Computed values

CsPbBr3 [I4/mcm, tetragonal] was studied in PBE, where its energy relative to the Pm-3m structure equals -17.56 meV/atom. Te [C2/m] was studied in LDA (remark: doubtful: it includes the strain energy of another functional's geometry), where its energy relative to the Pm-3m structure equals 2.62 meV/atom. Within HSE06, PbHfO3 [P4mm, tetragonal] (remark: doubtful: it includes the strain energy of another functional's geometry) is found to have an energy relative to the Pm-3m structure of -29.48 meV/atom. macedonite (PbTiO3) was studied in PBE+U (remark: doubtful: it includes the strain energy of another functional's geometry), where its energy relative to the Pm-3m structure equals -21.33 meV/atom. Within PBEsol, NaNbO3 [P4mm] is found to have an energy relative to the Pm-3m structure of -7.13 meV/atom. AgNbO3 [R-3, rhombohedral] was studied in r²SCAN, where its energy relative to the Pm-3m structure equals -31.57 meV/atom. rhombohedral AlF3 was studied in r²SCAN, where its energy relative to the Pm-3m structure equals -7.66 meV/atom. Within rSCAN, RbCdBr3 [P63mc] is found to have an energy relative to the Pm-3m structure of -18.77 meV/atom. cubic perovskite PbSnO3 [Pm-3m, cubic] (relaxed from Pmmm) was studied in MACE-MPA-0 (machine-learned potential), where its energy relative to the Pm-3m structure equals 0.00 meV/atom.